Calculated properties

1. hydrogen interstitial (H_i) in amorphous In-Zn oxide with In:Zn = 1:2, mean over sites: HSE06 (relaxed in HSE06) + transition-state theory with r2SCAN prefactors (remark: a learned potential made the glass; not checked against measurements; in r2SCAN it would probably ionise first at some sites; a larger cell would probably lower r2SCAN's barrier at some sites) log10 k_hop(100 °C) in s⁻¹, minimum-E_a H migration between metal cations, defect charge -1 3.8, log10 k_hop(250 °C) in s⁻¹, minimum-E_a H migration between metal cations, defect charge -1 6.4, log10 k_hop(400 °C) in s⁻¹, minimum-E_a H migration between metal cations, defect charge -1 7.9
2. Ge (Fd-3m) doped with 0.781 at.% substitutional P (3.4×10²⁰ cm⁻³), periodic array of neutral dopants, at the undoped r2SCAN lattice, no spin-orbit coupling, conduction band edge taken at L: LAK on r2SCAN geometries (remark: not checked against measurements) impurity scattering potential for electrons (rms matrix element times cell volume) at q = 0.96 Å⁻¹ and 0.02 eV from the conduction band edge 160 eV Å³
3. substitutional aluminum at the Zr site in the 180° polarization domain wall lying on (010) in Pca2_1 ZrO2, with the tetragonal pattern reversed and the polar layers in register, which is locally Pbca, charge -1, defect at (0, 0, 0) of the non-polar parent's cell, one defect per 54 Å² of wall, wall moving with oxygen crossing the cation plane: LDA on r2SCAN+rVV10 geometries (remark: not checked against measurements) domain-wall motion barrier without the defect, for the same wall area 0.690 eV
4. amorphous MoO3 with 4.1 OH/nm² (model of the native oxide on Mo), MoCl5 adsorbed on a full inhibitor layer of aniline (bound by aniline + OH* → C6H6N* + H2O; 2.7 per nm²), 1.46 nm² cell: transition-state theory on rev-vdW-DF2//r2SCAN+rVV10 (remark: not checked against measurements; one patch of a glass that a learned potential made; with estimated vibrations) activation energy for molecular desorption from the Arrhenius equation at 400 °C 0.89 eV, base-10 logarithm of the rate constant for desorption of the intact molecule in s⁻¹ at 250 °C 8.7, base-10 logarithm of the rate constant for desorption of the intact molecule in s⁻¹ at 400 °C 10.7, base-10 logarithm of the rate constant for desorption of the intact molecule in s⁻¹ at 550 °C 11.9
5. Ca–Se pair (neutral atoms, isolated), lowest electronic state found, head-on collision, by centre-of-mass energy: scalar-relativistic r2SCAN (remark: not checked against measurements) distance of closest approach at 1 eV 1.841 angstrom, distance of closest approach at 3 eV 1.763 angstrom, distance of closest approach at 10 eV 1.589 angstrom, distance of closest approach at 30 eV 1.335 angstrom, distance of closest approach at 100 eV 1.041 angstrom, distance of closest approach at 300 eV 0.779 angstrom
6. quartz (silica) (space group P3_221), As_Si-B_Si complex, charge -1, spin 1/2, about C1 symmetry, nucleus: O with 1 Si at 1.60 Å and 1 As at 1.89 Å, 1.89 Å from the atom with the most spin: HSE06 (remark: this charge is never the stable one) PAW-sphere p spin population of the atom 0.179 electrons
7. Sc–Zn pair (neutral atoms, isolated), lowest electronic state found, classical scattering by the repulsive part of the potential, by centre-of-mass energy: scalar-relativistic r2SCAN (remark: not checked against measurements) σ_MT(E = 100 eV) 3.44 Å², σ_MT(E = 300 eV) 2.02 Å², σ_MT(E = 1000 eV) 1.04 Å², σ_MT(E = 3000 eV) 0.532 Å²
8. non-crystalline In-Zn oxide of metal composition In:Zn = 1:3, O atom (bonded to 1 In and 2 Zn; to 1 In and 3 Zn without the defect; 3.06 Å from the defect) at an O vacancy holding two H (charge +2; as one H on metal and a hydroxyl; the missing O was bonded to 3 In and 1 Zn; nearest metals Zn at 2.1 Å, In at 2.1 Å, In at 2.2 Å, In at 2.7 Å and Zn at 2.8 Å): r2SCAN (remark: such values missed their lab check; a learned potential made the glass) ¹⁷O quadrupolar coupling constant C_Q 4.56 MHz, electric-field-gradient (EFG) asymmetry η 0.31
9. reaction Al(CH3CH(CH2)CH3)3* → Al(CH3CH(CH2)CH3)2* + CH3CH(CH2)CH3* on Al-terminated Al3Ti(110): RPBE//rev-vdW-DF2 transition-state level on the energy profile, with the gas-phase reactant as zero 0.67 eV
10. H-passivated Si(001)-2×1, band of the bend of SiH bonded to three Si (2 modes per cell) at the reacting site before the step BH3(g) + H* → BH2* + H2(g) (at a surface Ge atom next to Si), 2.4 nm² cell: rev-vdW-DF2 mean harmonic wavenumber weighted by IR intensity 592 1/cm
11. Cu2O(100) surface bearing 5.6 bridging OH groups per nm², representing the native oxide of copper, reaction OH* + aniline → NHPh* + H2O, 1.43 nm² cell, gas at 10 Pa: transition-state theory on HSE06-D3(BJ)//r2SCAN+rVV10 (remark: r2SCAN+rVV10 missed its lab check on sticking probabilities) log10 of the net rate per site in s⁻¹ at 150 °C, ignoring competing reactions 1.0, log10 of the net rate per site in s⁻¹ at 250 °C, ignoring competing reactions 0.6, log10 of the net rate per site in s⁻¹ at 350 °C, ignoring competing reactions 0.4, log10 of the net rate per site in s⁻¹ at 450 °C, ignoring competing reactions 0.2
12. initially bare Cu(100), after adsorbing 3.9 Cl per nm², removal of one surface atom as CuCl(g), 1.01 nm² cell: rev-vdW-DF2//r2SCAN+rVV10 (remark: not checked against measurements; an upper bound) minimum removal energy over the sites sampled, any ligands coming from the surface 3.85 eV